Simulation summary

ReHCl6 [P-1] by r2SCAN+rVV10 -> electron effective mass along c 0.82 m₀, effective mass of electrons in the [1−10] direction 11 m₀
Ba4P2S [Fd-3m] by r2SCAN+rVV10 -> elastic constant C11 33.0 GPa, elastic constant C12 29.0 GPa, elastic constant C44 9.9 GPa